Computed values

rearranged fluorinated hex-La2O3(0001) with F, F-substituted at 0.8 O per nm² (2 F per O) (A = 1.20 nm² per surface cell) was studied in RPBE//r²SCAN+rVV10, where its shift of the vacuum level from the unmodified surface, relative to the potential deep in the slab equals 0.02 eV. tetragonal SrTiO3(001) with SrO termination, initially bare, after exchange of 0.8 O/nm², each for 2 F (A = 1.21 nm² per surface cell) was studied in RPBE//r²SCAN+rVV10, where its shift of the vacuum level from the unmodified surface, relative to the potential deep in the slab equals 0.61 eV. Within rev-vdW-DF2//r²SCAN+rVV10, β-Si3N4(0001) bearing 6.0 NH2 and 6.0 NH per nm², following the adsorption of 1.3 HF per nm² (A = 1.50 nm² per surface cell) is found to have a shift of the vacuum level from the unmodified surface, relative to the potential deep in the slab of 0.07 eV. Within HSE06//r²SCAN+rVV10, initially clean Si(100)-p(2×2) with buckled dimers after adsorption of 0.8 S atoms per nm² (A = 1.18 nm² per surface cell) (remark: r2SCAN+rVV10 missed its lab check on level shifts) is found to have a shift of the vacuum level from the unmodified surface, relative to the potential deep in the slab of 0.07 eV.